* AsTeI(001) surface (P21/m, monoclinic): r²SCAN+rVV10 EA (slab functional) 4.56 eV, E_vac − E_VBM (slab's XC functional) 5.58 eV